tetragonal SrFe4Si2P2 (P4/nmm, tetragonal) by r2SCAN meta-GGA -> cell volume per atom 14.2 Å^3/atom
rhombohedral cobalt palladium germanide CoPd5Ge3 (R3m, rhombohedral) by r2SCAN meta-GGA -> cell volume per atom 14.6 Å^3/atom
Y4MnFe3O12 (P21/c) by r2SCAN meta-GGA -> cell volume per atom 11.2 Å^3/atom
Nb2MnBe2Al (Cmcm) by r2SCAN meta-GGA -> cell volume per atom 13.6 Å^3/atom